First-principles data

* ordered Sn₀.₂Ge₀.₈ (R3m), +1.6% strain along the [0001] axis, no transverse cell relaxation: PBEsol calculated band gap 0.0 eV
* Ba₂PbF₆ (Immm), +1.6% isotropic strain within the (010) plane: HSE06 calculated band gap 6.3 eV
* palmierite-type Ba₃V₂O₈, [11̄00] axis strained uniaxially by +0.75%: vdW-DF calculated band gap 3.8 eV; vs experiment: unstrained Ba3V2O8 (rhombohedral, R-3m): optical gap = 4.0 eV (fundamental absorption boundary, optical absorption)
* Rb₃SeO₄H (P4̄3m): LDA calculated band gap 1.8 eV